1. (001) CuNi₂Ti surface [Pmmn, orthorhombic], Ti-terminated, with Cu beneath: r2SCAN E_surf 2.20 J/m2
2. (111) Heusler SnPt₂Sc surface, terminated by half a layer of Sn, with Pt beneath: r2SCAN E_surf 1.03 J/m2
3. (101) Ru₂GdGe₂ surface [I4/mmm, tetragonal], terminated by half a layer of Gd, with Ru beneath: r2SCAN E_surf 2.03 J/m2
4. (100) Bi₃Rh surface [Pnma, orthorhombic], Bi-terminated, with RhBi beneath: r2SCAN+rVV10 E_surf 0.55 J/m2
5. (110) FeMnVSi surface [F4̄3m, cubic], FeMnVSi-terminated, with FeMnVSi beneath: r2SCAN E_surf 3.22 J/m2
6. YAg2CuF8 [P-1], (001) surface, ending in half a plane of Cu over F: r2SCAN E_surf 0.64 J/m2
7. Mo3Pd2N [P4132], (100) surface, ending in half a plane of MoN over Pd: r2SCAN E_surf 2.75 J/m2
8. (001) Cu₂Ca₄BaN₄ surface [P4/ncc, tetragonal], terminated by 4 Ca, with 4 N beneath: r2SCAN E_surf 0.82 J/m2
9. Y2O2(CN2) [P63/mmc], (0001) surface, ending in O over Y: r2SCAN E_surf 1.01 J/m2
10. (210) FeWB surface [Pnma, orthorhombic], B-terminated, with W beneath: r2SCAN E_surf 3.10 J/m2
11. BiNiO(AsO4) [P-1], (12-1) surface, ending in O (out of 3 O) over Ni, BiO, As, O, 2 O (out of 3 O) and 3 O: r2SCAN+U E_surf 0.97 J/m2
12. PrTi2Al20 [Fd-3m], (110) surface, ending in 1.5 Al (out of 5 Al) over half a plane of TiAl, 2 Al, 3.5 Al (out of 5 Al) and PrTiAl5: r2SCAN E_surf 1.34 J/m2
13. (100) Sn₂BaS₄ surface [Pnma, orthorhombic], Ba-terminated, with 2 S beneath: r2SCAN+rVV10 E_surf 0.51 J/m2
14. (001) Bi₂LaO₄I surface [P4/mmm, tetragonal], terminated by half a layer of I, with Bi beneath: r2SCAN E_surf 0.28 J/m2
15. (101̄1) TiPr₃Sb₅ surface [P6₃/mcm, hexagonal], terminated by half a layer of PrSb, with Sb beneath: r2SCAN+rVV10 E_surf 0.99 J/m2
16. Ba2CoO4 [Pnma], (001) surface, ending in Ba over 2 O: r2SCAN+U E_surf 0.59 J/m2
17. (010) Ir₃Y₂Si₅ surface [Ibam, orthorhombic], Si-terminated, with Ir beneath: r2SCAN E_surf 1.50 J/m2
18. (111) IrSr₂Si₃ surface [Fmmm, orthorhombic], terminated by 2 Si, with 2 Sr beneath: r2SCAN E_surf 0.78 J/m2
19. CuSe2O5 [C2/c], (100) surface, ending in Se over 2 O: r2SCAN+rVV10 E_surf 0.24 J/m2
20. (001) PbO₂ surface [Pnma, orthorhombic], terminated by half a layer of O, with Pb, half a layer of O, 2 O, Pb, Pb, 2 O and 2 O beneath: r2SCAN E_surf 0.59 J/m2
21. (001) Sn₄CaTe₅ surface [I4/mmm, tetragonal], SnTe-terminated, with SnTe and CaTe beneath: r2SCAN+rVV10 E_surf 0.34 J/m2
22. (100) CoTbC₂ surface [Amm2, orthorhombic], terminated by half a layer of Tb, with CoC₂ beneath: r2SCAN E_surf 1.96 J/m2
23. (112) Ir₂CeGe₂ surface [P4/nmm, tetragonal], IrGe-terminated, with Ce₂Ir₂Ge₂ beneath: r2SCAN E_surf 1.36 J/m2
24. (101̄) CuSrSbOSe₂ surface [P2₁/m, monoclinic], Cu-terminated, with Se beneath: r2SCAN E_surf 0.30 J/m2
25. (100) ZrLa₂S₅ surface [Pnma, orthorhombic], ZrS-terminated, with 2 S beneath: r2SCAN E_surf 0.94 J/m2
26. (001) Sc₂SrO₄ surface [Pnma, orthorhombic], O-terminated, with SrO beneath: r2SCAN E_surf 1.24 J/m2
27. CeIr2Si2 [I4/mmm], (101) surface, ending in Si over Ir: r2SCAN E_surf 1.87 J/m2
28. C16H10AgClN2O4 [Pc], (010) surface, ending in O over 2 H (out of C2H2N2), 2 C (out of C2H), ClO (out of C2H2ClO), C2H2O2, C2H2 (out of C2H2ClO), H (out of C2H), H, AgC2, 2 C, C2N2 (out of C2H2N2) and CH2: r2SCAN+rVV10 E_surf 0.26 J/m2
29. NdRh2Si2 [I4/mmm], (001) surface, ending in half a plane of Nd over Si: r2SCAN E_surf 1.59 J/m2
30. Ba2CoB6O12 [R-3], (01-12) surface, ending in O (out of BO) over Ba, B (out of BO) and O: r2SCAN+U E_surf 0.59 J/m2
31. (110) Ta₅Ge₃ surface [I4/mcm, tetragonal], terminated by half a layer of Ge, with 2 Ta beneath: r2SCAN E_surf 2.20 J/m2
32. (170) Ga₃SrBa surface [Cmcm, orthorhombic], Ga-terminated, with Ga and BaGa beneath: r2SCAN E_surf 0.68 J/m2